DFT results

Task: estimate the the study of a defect (r2SCAN, against HSE06's band edges) result for Be on B's site in SrB5C2N2H3 [Pc].
Answer: impurity formation energy for a Fermi level at the center of the band gap 0.98 eV